Simulation summary

crystal, system, method, remark, energy barrier for the surface reaction from the adsorbed initial state [eV], ETS relative to the gas-phase reactant [eV]
splitting of HCOOH* into co-products HCO* and OH* on the (100) face of iridium, -, RPBE//rev-vdW-DF2, -, 0.49, 0.29
reaction Rh(EtCp)(chd)* → Rh(cyclo[CH2CHCHCHCHCH])(EtCp)* + H* on Rh(211) precovered with 7.9 NH per nm², "1.78 nm² cell, chd: 1,3-cyclohexadiene", optB88-vdW//rev-vdW-DF2, the same calculation in rev-vdW-DF2 missed its lab check on clean surfaces' barriers, 1.55, 0.36